compound & space group & system & method & surface energy σ [J/m^2] \\
\hline
Cu2ThTi2O7 & Pnnm & (112) surface & r2SCAN meta-GGA & 1.03 \\